Calculated properties

* Cu2FeInSe4 in P-4m2: r2SCAN meta-GGA shear modulus of elasticity 22 GPa, Young's modulus 60 GPa
* Mg5Rh6Tl in Immm: phonons alone in r²SCAN, at 300 K electron MFP at 300 K from r²SCAN 15.5 nm